crystal; space group; case; method; remark; result
gaseous WOBr4; -; name: tetrabromooxotungsten; binary-encounter-Bethe (BEB) theory on G0W0 levels//ωB97X-D3(BJ); not checked against measurements; "total electron-impact ionization cross section at 10 eV 0.0144 Å²; total electron-impact ionization cross section at 12 eV 1.10 Å²; total electron-impact ionization cross section at 15 eV 4.57 Å²; total electron-impact ionization cross section at 20 eV 10.4 Å²; total electron-impact ionization cross section at 30 eV 17.4 Å²; total electron-impact ionization cross section at 50 eV 22.3 Å²"
wurtzite AlN co-doped with 12.5% Mg and 12.5% Hf on the cation sublattice, with the dopants forming complete columns along the c axis; -; stress-free, Al36Mg6Hf6N48 cell, uniform polarization reversal through the layered hexagonal structure; r2SCAN+rVV10; "this method missed its lab check; real films switch at far lower fields"; "forward-switching intrinsic Ec, from the steepest gradient of the energy–polarization path 21.2 MV/cm; Ec,int from the path's maximum slope, backward direction 20.5 MV/cm"
H_i in a-InGaZnO₄ (quench rate 270 K/ps); -; 168-atom sample no. 6; HSE06 + transition-state theory with r2SCAN prefactors; "a learned potential made the glass; the activation energy is too high, to judge by measurements"; lg(D / cm² s⁻¹) at 100 °C, Fermi level at EC, with trapping at charge -1 -19.4
monoclinic ZrO₂; -; aluminum replacing zirconium neighboring germanium replacing zirconium, charge -1; r²SCAN; such values missed their lab check; ΔEB(O 1s) w.r.t. perfect bulk (initial-state approx., 1 atom, 4.5 Å from defect center) -0.68 eV
H–Ge(100)(2×1) with one Ge–H bond per dimer atom; -; "O atom (in Cl2MoO2; bonded to Mo, and to Ge of the surface) of reacted MoO2Cl2 (inserted into a surface Ge-Ge bond), coverage 0.78 per nm²"; HSE06 ΔSCF on r2SCAN+rVV10 geometries; "not checked against measurements; other products may be lower; less sure, as electrons probably drifted into a level that the hole pulls down"; O 1s XPS chemical shift referenced to the O atom bonded to Mo in the free MoO₂Cl₂ molecule -2.75 eV
HNEtMe adsorbed on Si(111), with one H on each top Si atom; -; coverage 0.87 per nm², intact; r2SCAN+rVV10; not checked against measurements; adsorption energy (negative if bound) -0.27 eV
monoclinic HfO2; P21/c; La on Hf's site next to interstitial Cu, charge +1, spin 1/2, about C1 symmetry, nucleus: La with 7 O at 2.23 to 2.46 Å, part of the defect, 3.07 Å from the atom with the most spin; PBEsol on HSE06 geometries; -; Voronoi spin population of the atom -0.001 electrons
Li at the Cu(111)/Ru(0001) coincidence interface; -; one solute atom per 0.72 nm², matched at 13:12 surface cells, rotated by 16.1°, Ru strained by -2.7% and -2.7%; RPBE; "not checked against measurements; an idealized interface, with no sites tried inside the Ru"; minimum segregation energy over all sites, relative to a substitutional site in bulk Cu (negative if bound) -0.11 eV